Computed values

At the one-shot HSE06 on r²SCAN+rVV10 orbitals and geometries level, a free-standing (100) slab of tetragonal (P42/nmc) HfO₂ with 8 cation layers (indices w.r.t. 3.6×3.6×5.2 Å cell, O swapped for 2 F on both sides, 1× per side per 37 Å²) (remark: not checked against measurements; it may have no barrier to the lower form; only metastable; the k-mesh can miss a band edge) shows an ionization energy averaged over both surfaces of 9.01 eV and an Eea averaged over the two sides of 2.92 eV.